First-principles data

PBEsol predicts that Au4VO4 in I-42m (+2% uniaxial strain along [001]) has a density of states within about 0.2 eV of the Fermi level of 0.367 states/eV per atom, an energy relative to the unstrained cell of 0.903 meV/atom and a uniaxial stress, positive in tension of 1.090 GPa. PBE predicts that MnFe in P4/mmm (remark: doubtful) has a density of states within about 0.2 eV of the Fermi level of 1.532 states/eV per atom, a mean Fermi velocity of 3.086 10⁵ m/s, a Drude plasma energy (mean over directions) of 6.763 eV, a Drude plasma energy (in the basal plane) of 6.784 eV, a Drude plasma energy (along c) of 6.721 eV and a resistivity times mean free path, ρλ (mean over directions) of 4.492 10⁻¹⁶ Ω m². BLYP gives Ni4GeSi in P-6m2 a density of states within about 0.2 eV of the Fermi level of 0.578 states/eV per atom. r2SCAN gives GeSnC2 in R3m (+2.4% uniaxial deformation along [0001]) a density of states within about 0.2 eV of the Fermi level of 0.075 states/eV per atom. GFN1-xTB (tight binding) gives a 2D sheet of NbS2 (uniaxial ΔL/L_0 = +1.5% along the in-plane direction orthogonal to a shortest lattice vector) a density of states within about 0.2 eV of the Fermi level of 1.484 states/eV per atom, an energy relative to the unstrained cell of 1.159 meV/atom and a uniaxial stress, positive in tension of 0.715 N/m. r2SCAN+rVV10 gives BaSiN2 in P-6m2 (lattice fixed to that of PbSiN2) a density of states within about 0.2 eV of the Fermi level of 0.596 states/eV per atom and a mean Fermi velocity of 4.407 10⁵ m/s. PBEsol gives SnGe6Si in R3m a density of states within about 0.2 eV of the Fermi level of 0.032 states/eV per atom. PBE predicts that IrCoNiSi6 in P3m1 (pressurized to 4.5 GPa) has a density of states within about 0.2 eV of the Fermi level of 0.237 states/eV per atom. PBE gives cubic Laves phase YIr2 (ε_biax = -1.5% in the (001) plane) a density of states within about 0.2 eV of the Fermi level of 0.598 states/eV per atom. vdW-DF-cx predicts that LaB2C2 in P4/mbm (+1.5% uniaxial strain along [110]) has a density of states within about 0.2 eV of the Fermi level of 0.197 states/eV per atom. PBE gives Cr3Ge in Pm-3n (on the lattice of Cr3Si) a density of states within about 0.2 eV of the Fermi level of 0.705 states/eV per atom and a largest spin moment on one atom of 0.000 μB. optB88-vdW predicts that T′-La2CuO4 in I4/mmm (+0.75% shear strain between [100] and [001]) (remark: doubtful) has a density of states within about 0.2 eV of the Fermi level of 0.167 states/eV per atom. PBE gives HfGeN2 in P4/mmm a density of states within about 0.2 eV of the Fermi level of 0.354 states/eV per atom, a mean Fermi velocity of 6.982 10⁵ m/s, a shear modulus (Hill average) of 83.93 GPa, a Young's modulus (Hill average) of 219.4 GPa, an elastic constant C11 of 324.1 GPa and an elastic constant C12 of 131.5 GPa. PBEsol predicts that InBAs2 in R3m has a density of states within about 0.2 eV of the Fermi level of 0.133 states/eV per atom. LDA gives Hf2Rh in I4/mcm (ε_biax = +2% in the (100) plane) a density of states within about 0.2 eV of the Fermi level of 1.032 states/eV per atom. PBE predicts that AuIn in Pm-3m has a density of states within about 0.2 eV of the Fermi level of 0.441 states/eV per atom. PBE gives FeCo2Ni in Cmmm (ε_biax = -0.5% in the (001) plane) a density of states within about 0.2 eV of the Fermi level of 0.952 states/eV per atom, a mean Fermi velocity of 2.846 10⁵ m/s, a spin polarisation near the Fermi level of -68.21 %, a largest spin moment on one atom of 2.556 μB, an energy relative to the unstrained cell of 0.817 meV/atom and a mean in-plane stress, positive in tension of -1.837 GPa. PBE+D3(BJ) predicts that WNbS3Te in P3m1 (ε_biax = +0.8% in the (0001) plane) has a density of states within about 0.2 eV of the Fermi level of 0.848 states/eV per atom, an energy relative to the unstrained cell of 1.825 meV/atom and a mean in-plane stress, positive in tension of 0.295 GPa. LDA gives TiRu in R-3m a density of states within about 0.2 eV of the Fermi level of 0.801 states/eV per atom and a mean Fermi velocity of 5.262 10⁵ m/s. optB88-vdW gives SrCo2ZrO6 in P4/mmm (at 6 GPa) (remark: doubtful) a density of states within about 0.2 eV of the Fermi level of 0.425 states/eV per atom. PBEsol predicts that Mn4GaAlB4 in C2/m (ε_biax = +1.5% in the (010) plane, all other strains zero) has a density of states within about 0.2 eV of the Fermi level of 0.597 states/eV per atom, a spin polarisation near the Fermi level of 27.92 % and a largest spin moment on one atom of 0.517 μB. PBEsol predicts that BeGeCTe in I2_12_12_1 (-2.4% strain along the [100] axis, no transverse cell relaxation) has a density of states within about 0.2 eV of the Fermi level of 0.173 states/eV per atom, an energy relative to the unstrained cell of 4.894 meV/atom and a uniaxial stress, positive in tension of -3.538 GPa. PW91 predicts that LaIr5 in P6/mmm has a density of states within about 0.2 eV of the Fermi level of 1.317 states/eV per atom. PBEsol gives Hf3Nb2N5 in R-3m a density of states within about 0.2 eV of the Fermi level of 0.357 states/eV per atom. PBE+D3(BJ) gives FeTaS4 in P-6m2 (ε_biax = -3% in the (0001) plane) a density of states within about 0.2 eV of the Fermi level of 0.610 states/eV per atom, a spin polarisation near the Fermi level of -12.93 %, a largest spin moment on one atom of 1.448 μB, an energy relative to the unstrained cell of 22.83 meV/atom and a mean in-plane stress, positive in tension of -7.368 GPa. r2SCAN gives Sn2GeSi2 in Imm2 (-1.2% uniaxial deformation along [100]) a density of states within about 0.2 eV of the Fermi level of 0.047 states/eV per atom, an energy relative to the unstrained cell of 1.280 meV/atom and a uniaxial stress, positive in tension of -1.236 GPa. LDA predicts that MnNbAs2 in P-3m1 (ε_biax = -2% in the (0001) plane) has a density of states within about 0.2 eV of the Fermi level of 0.568 states/eV per atom, a mean Fermi velocity of 2.891 10⁵ m/s, a spin polarisation near the Fermi level of -11.75 % and a largest spin moment on one atom of 1.965 μB. PBEsol gives WMo3N2 in Imm2 (ε_biax = +3% in the (001) plane, all other strains zero) a density of states within about 0.2 eV of the Fermi level of 0.598 states/eV per atom, an energy relative to the unstrained cell of 48.91 meV/atom and a mean in-plane stress, positive in tension of 20.39 GPa. r2SCAN+rVV10 predicts that antiperovskite Mn3GaC has a density of states within about 0.2 eV of the Fermi level of 0.445 states/eV per atom, a spin polarisation near the Fermi level of -35.18 % and a largest spin moment on one atom of 3.335 μB. As measured, Mn3GaC (Pm-3m) has an ordered moment of 1.8 μB (cubic, for Mn, 4.2 K). r2SCAN gives rock-salt InP a density of states within about 0.2 eV of the Fermi level of 0.498 states/eV per atom and a mean Fermi velocity of 6.980 10⁵ m/s. r2SCAN+D3(BJ) predicts that LiIn3 in Pm-3m has a density of states within about 0.2 eV of the Fermi level of 0.387 states/eV per atom. PBEsol predicts that BiRuFe2O6 in R3 (+3% biaxial strain in the (0001) plane, other dimensions held) has a density of states within about 0.2 eV of the Fermi level of 0.578 states/eV per atom, a spin polarisation near the Fermi level of -42.12 %, a largest spin moment on one atom of 3.584 μB, an energy relative to the unstrained cell of 26.85 meV/atom and a mean in-plane stress, positive in tension of 10.11 GPa.